Computed values

r2SCAN+rVV10//rev-vdW-DF2 predicts that HF adsorbed on Al-terminated θ-CuAl2(001) precovered with 10.9 F per nm² (1.46 nm² cell) (remark: the same calculation in rev-vdW-DF2 missed its lab check on clean surfaces; the surface itself rearranges; the layer rearranges into a lower form than its reference; the layer has a lower arrangement that the search missed; the search may have missed a lower arrangement of the layer; may include a further rebuilding of the surface) has an adsorption energy (negative if bound) of -1.08 eV.
ωB97M-V//r2SCAN+rVV10 predicts that SbI$_3$ adsorbed on the hydroxylated α-Al$_2$O$_3$ (0001) surface (15.3 bridging OH nm⁻²) (coverage 0.73 per nm², intact) (remark: not checked against measurements) has an adsorption energy (negative if bound) of -1.12 eV.
rev-vdW-DF2 predicts that Br_ad on Mo(110) (remark: this method missed its lab check) has an adsorption energy (negative if bound) of -4.06 eV and a formation energy (against HBr(g) and H2(g)) of -2.37 eV.
r2SCAN+rVV10 predicts that H$_2$S on clean anatase TiO$_2$(101) (coverage 0.86 per nm², intact) (remark: not checked against measurements) has an adsorption energy (negative if bound) of -0.75 eV.
rev-vdW-DF2//r2SCAN+rVV10 predicts that SiMe2(NMe2)2 adsorbed on bare rutile SnO2(110) (coverage 0.78 per nm², intact) (remark: not checked against measurements; depends on the slab's thickness; at best metastable, as a reacted form is lower in r2SCAN+rVV10) has an adsorption energy (negative if bound) of -1.85 eV.
RPBE//rev-vdW-DF2 gives H2 adsorbed on Ru(0001) precovered with 0.6 cymene per nm² (1.59 nm² cell, cymene: p-cymene) (remark: the same calculation in rev-vdW-DF2 missed its lab check on clean surfaces) an adsorption energy (negative if bound) of -0.24 eV.
RPBE-D3//r2SCAN+rVV10 gives the HfF$_4$ molecule adsorbed on an amorphous Si$_2$N$_2$O surface bearing 1.7 NH$_2$, 3.4 OH and 3.4 NH per square nanometer (coverage 0.85 per nm², intact) (remark: not checked against measurements; one small patch, and a learned potential made the glass; the surface is metastable, as it has a lower form) an adsorption energy (negative if bound) of -1.40 eV.
ωB97M-V//r2SCAN+rVV10 gives Ti(OiPr)4 adsorbed on 4H-SiC(0001), with one H on each top Si atom (coverage 0.64 per nm², intact) (remark: not checked against measurements) an adsorption energy (negative if bound) of -0.93 eV.
RPBE gives NH2 adsorbed on bare Al(111) (coverage 0.91 per nm², intact) (remark: the same calculation in r2SCAN+rVV10 missed its lab check) an adsorption energy (negative if bound) of -2.72 eV.
RPBE-D3//r2SCAN+rVV10 predicts that H2S adsorbed on bare bixbyite Y2O3(111) (coverage 0.52 per nm², intact) (remark: not checked against measurements; at best metastable, as a reacted form is lower in r2SCAN+rVV10) has an adsorption energy (negative if bound) of -0.39 eV.
r2SCAN+rVV10 gives SF$_6$ adsorbate on a free graphene layer (coverage 0.77 per nm², intact) (remark: not checked against measurements) an adsorption energy (negative if bound) of -0.25 eV.
optB88-vdW//rev-vdW-DF2 gives CH$_3$NCH$_2$ on Ni-terminated δ-Ni$_2$Si(100), axes b < a < c (remark: the same calculation in rev-vdW-DF2 missed its lab check) an adsorption energy (negative if bound) of -1.52 eV and a formation energy (against CH4(g), NH3(g) and H2(g)) of 1.53 eV.
RPBE-D3//r2SCAN+rVV10 gives SiH2Cl2 adsorbed on Ge(100)-(2×1), with one OH and one H on each dimer, and every OH on the same side of the row (coverage 0.78 per nm², intact) (remark: not checked against measurements; at best metastable, as a reacted form is lower in r2SCAN+rVV10) an adsorption energy (negative if bound) of -0.36 eV.
rev-vdW-DF2 gives clean TiN(100) with adsorbed CO$_2$ (coverage 0.86 per nm², intact) (remark: the same calculation in r2SCAN+rVV10 missed its lab check) an adsorption energy (negative if bound) of -0.88 eV.
r2SCAN+rVV10 gives CoCp2 adsorbed on bare monoclinic HfO2(-111) (coverage 0.76 per nm², intact) (remark: not checked against measurements) an adsorption energy (negative if bound) of -1.12 eV.
RPBE-D3//r2SCAN+rVV10 predicts that C$_2$H$_6$ on fluorinated β-Ga$_2$O$_3$(010) (2.9 terminal F and 8.7 bridging F per nm²) (coverage 0.73 per nm², intact) (remark: not checked against measurements; the surface is metastable, as it has a lower form) has an adsorption energy (negative if bound) of -0.28 eV.